First-principles data

| Compound | Space group | Method | Result |
|---|---|---|---|
| tetragonal Ca₂Cu₃AgAl₄ | P4̄m2 | DFT-r2SCAN | reflectance at 450 nm 62 %; reflectance at 550 nm 73 %; reflectance at 633 nm 74 %; reflectance at 650 nm 74 % |
| monoclinic Rb₂CaCeO₄ | P2/m | DFT-r2SCAN | E_above_hull 0.0 meV atom⁻¹; E_coh per atom 5.09 eV/atom; ρ_calc 4.88 g/cm3 |
| monoclinic ScNb₅C₃ | C2/m | DFT-r2SCAN | n(Sc 3d) per atom summed over filled states 1.8; scandium 3d band centre (filled states only, Fermi level at zero) -2.30 eV; n(Nb 4d) per atom summed over filled states 4.0; niobium 4d band centre (filled states only, Fermi level at zero) -2.66 eV; n(C 2p) per atom summed over filled states 3.2; carbon 2p band centre (filled states only, Fermi level at zero) -4.05 eV |
| monoclinic K₂TcI₄Br₂ | C2/m | r2SCAN+rVV10 | K-site V_zz 0.47 ×10²¹ V/m²; potassium electric field gradient (EFG) asymmetry parameter 0.64; abs(C_Q) for K 0.678 MHz; highest NQR transition frequency for K 0.361 MHz; Tc-site V_zz 2.26 ×10²¹ V/m²; technetium electric field gradient (EFG) asymmetry parameter 0.59 |
| rhombohedral Ti₂AgAl₃ | R3̄m | DFT-r2SCAN | rigidity modulus 81.8 GPa; tensile modulus 200 GPa; lateral contraction ratio ν 0.22; ρ_calc 4.85 g/cm3; bulk modulus (K) 120 GPa; Ranganathan–Ostoja-Starzewski anisotropy index 0.04 |
| orthorhombic TaAsO₄ | Pnna | r2SCAN shifted to the HSE06 gap | index of refraction along a at a wavelength of 589 nm 2.33; refractive index at 589 nm for light polarized along b 2.13; refractive index n_c at 589 nm 2.17 |
| monoclinic Rb₂Ba₃Cu₂Sb₂S₁₀ | C2/m | r2SCAN + spin-orbit coupling | valence-band spin-splitting energy 0.00 meV; valence-band spin-splitting constant 0.00 eV Å; SOC-induced conduction-band spin splitting 0.00 meV; coefficient α of the linear-in-k spin splitting in the conduction band 0.00 eV Å |
| orthorhombic La₅AuSe₄ | Immm | r2SCAN+rVV10 | DOS at E_F with SOC 0.65 per eV per atom |